| Formula | System | Theory | Bond length r(S–N) in the defect centre [angstrom] |
|---|---|---|---|
| ZnO | sulfur–nitrogen complex (S_O–N_O), q = +2, point group C1 | HSE06 at r²SCAN's lattice | 1.665 |